DFT results

germanium selenide (R-3m)
functional: r2SCAN+rVV10
shear modulus: 22 GPa
Young's modulus: 54 GPa

NiScRhO5 (P2_1/c)
functional: r2SCAN+U
computed band gap: 0.00 eV

Al2Si (Imma)
functional: r²SCAN
volume: 17.4 Å³ per atom

MgHfZn2 (P3m1)
functional: r²SCAN
volume: 17.8 Å³ per atom

Sr2NbMoO6 (P4/mcc)
functional: HSE
computed least direct gap: 1.33 eV

BaLaYHfO6 (P21)
functional: derived from the RPA on formation and cohesion (on r2SCAN's orbitals)
formation energy per O atom by the RPA: -6.16 eV

MnO (P42/mnm)
functional: a test of r2SCAN+U's magnetic order (no splitting calculated)
remark: not an altermagnet
mean altermagnetic splitting in HSE06: 0.000 eV

Pd3SnO5 (Pmmm)
functional: r2SCAN+rVV10
density: 7.47 g/cm³
energy above competing phases: 306 meV/atom
cohesive energy: 4.20 eV/atom
states at Fermi level: 0.29 per eV per atom